Computed values

Task: estimate the HSE06 result for Zr3Nb3Ir2 in Pmm2 (remark: without LO-TO splitting).
Answer: highest zone-center phonon 280 cm-1

Task: estimate the PBEsol result for LaCu3O4 in Pm-3n (remark: without LO-TO splitting).
Answer: highest zone-center phonon 553 cm-1